Simulation summary

At the r2SCAN+U level, AlScCoO$_4$ (space group Imma, #74) shows a largest atomic moment of 2.52 μB, a magnetisation of 0.00 T and a lead of parallel spins over the best other order of -6 meV per magnetic atom.
At the r2SCAN level, IrCaSiO$_5$ (space group C2/c, #15) shows a largest atomic moment of 0.20 μB, a magnetisation of 0.00 T and a lead of parallel spins over the best other order of -10.5 meV per magnetic atom.
At the r2SCAN level, Be$_4$Mn$_2$As$_2$Te$_3$ (space group I$\bar{4}$m2, #119) shows a largest atomic moment of 3.89 μB, a magnetisation of 0.00 T and a lead of parallel spins over the best other order of -471 meV per magnetic atom.
According to r2SCAN+rVV10, KCr3As3 (space group P21/m) has a largest atomic moment of 2.58 μB, a magnetisation of 0.18 T, a size of the spin polarisation at Fermi level of 69 % and a lead of parallel spins over the best other order of -153 meV per magnetic atom.